Calculated properties

1. Ta2TeS3 (Imm2): r2SCAN+rVV10 band center ε_3p − EF of occupied S states -3.52 eV
2. CaBe2Ge2-type UCo2P2: r2SCAN meta-GGA band center ε_3p − EF of occupied P states -4.79 eV
3. monoclinic Sc4Ti2Sn3C3 (C2/c, no. 15): r2SCAN meta-GGA band center ε_5p − EF of occupied Sn states -2.74 eV, occupation n_2p per C atom 3.4, band center ε_2p − EF of occupied C states -2.71 eV
4. monoclinic La6CP2S3 (C2/m, no. 12): r2SCAN+rVV10 band center ε_3p − EF of occupied P states -2.45 eV, occupation n_3p per S atom 4.6, band center ε_3p − EF of occupied S states -4.16 eV
5. monoclinic Cu2GaTeSe2 (Cc, no. 9): r2SCAN meta-GGA band center ε_5s − EF of occupied Te states -11.44 eV, occupation n_5p per Te atom 4.5, band center ε_5p − EF of occupied Te states -2.89 eV, occupation n_4p per Se atom 4.6, band center ε_4p − EF of occupied Se states -3.51 eV
6. monoclinic Sr2CaLaTe4 (P2/m, no. 10): r2SCAN+rVV10 band center ε_5p − EF of occupied Te states -3.77 eV
7. monoclinic Y4AuPTe2 (P2/m, no. 10): r2SCAN+rVV10 band center ε_5s − EF of occupied Te states -12.26 eV, occupation n_5p per Te atom 4.6, band center ε_5p − EF of occupied Te states -3.85 eV
8. hexagonal InTaSe2 (P-6m2, no. 187): r2SCAN meta-GGA band center ε_4p − EF of occupied Se states -3.55 eV
9. trigonal Ge2Sb2Te5: r2SCAN+rVV10 band center ε_5p − EF of occupied Sb states -4.50 eV, occupation n_5s per Te atom 1.8, band center ε_5s − EF of occupied Te states -11.79 eV, occupation n_5p per Te atom 4.1, band center ε_5p − EF of occupied Te states -3.37 eV
10. monoclinic Tl2MnI2Br4 (C2/m, no. 12): r2SCAN+U+rVV10 band center ε_5p − EF of occupied I states -1.59 eV, occupation n_4p per Br atom 5.4, band center ε_4p − EF of occupied Br states -2.34 eV
11. monoclinic La6BiAs5 (C2/m, no. 12): r2SCAN+rVV10 band center ε_6p − EF of occupied Bi states -1.39 eV, occupation n_4s per As atom 1.6, band center ε_4s − EF of occupied As states -9.64 eV, occupation n_4p per As atom 3.9, band center ε_4p − EF of occupied As states -1.70 eV
12. monoclinic Ca2InBi6 (C2/m, no. 12): r2SCAN+rVV10 band center ε_6p − EF of occupied Bi states -2.32 eV
13. tetragonal GdCoC (P42/mmc, no. 131): r2SCAN meta-GGA band center ε_2p − EF of occupied C states -3.12 eV
14. rhombohedral NbMo2Te4Se2 (R3m, no. 160): r2SCAN+rVV10 band center ε_5p − EF of occupied Te states -2.96 eV, occupation n_4p per Se atom 4.3, band center ε_4p − EF of occupied Se states -2.99 eV
15. Cu3SnSe3S (Cm): r2SCAN meta-GGA band center ε_4p − EF of occupied Se states -3.46 eV, occupation n_3p per S atom 4.8, band center ε_3p − EF of occupied S states -4.03 eV
16. monoclinic Rb3NpSn2Te6 (C2/m, no. 12): r2SCAN+rVV10 band center ε_5s − EF of occupied Sn states -5.85 eV, occupation n_5p per Sn atom 1.9, occupation n_5s per Te atom 1.8, band center ε_5s − EF of occupied Te states -10.52 eV, occupation n_5p per Te atom 4.6, band center ε_5p − EF of occupied Te states -1.93 eV
17. triclinic CrNb2Te2Se4 (P1, no. 1): r2SCAN+rVV10 band center ε_5p − EF of occupied Te states -2.71 eV, occupation n_4p per Se atom 4.3, band center ε_4p − EF of occupied Se states -2.81 eV
18. tetragonal LaIrIn2Te (P4/mmm, no. 123): r2SCAN+rVV10 band center ε_5p − EF of occupied Te states -2.30 eV
19. orthorhombic La2CuMnSe5 (Cmc21, no. 36): r2SCAN meta-GGA band center ε_3d − EF of occupied Mn states -3.20 eV, occupation n_4p per Se atom 4.7, band center ε_4p − EF of occupied Se states -2.74 eV
20. monoclinic RaYbAgS3 (C2/m, no. 12): r2SCAN meta-GGA band center ε_3p − EF of occupied S states -2.16 eV
21. CaMnIn4S8 (R3m): r2SCAN meta-GGA band center ε_3p − EF of occupied S states -2.89 eV
22. TiSnSe (P4/nmm): r2SCAN meta-GGA band center ε_4p − EF of occupied Se states -3.74 eV
23. orthorhombic RbCoPu2S4 (Cmcm, no. 63): r2SCAN meta-GGA band center ε_5f − EF of occupied Pu states -1.00 eV, occupation n_3p per S atom 4.7, band center ε_3p − EF of occupied S states -3.78 eV
24. monoclinic ScHf2ZrAs4 (P2/m, no. 10): r2SCAN meta-GGA band center ε_4s − EF of occupied As states -12.06 eV, occupation n_4p per As atom 3.9, band center ε_4p − EF of occupied As states -4.08 eV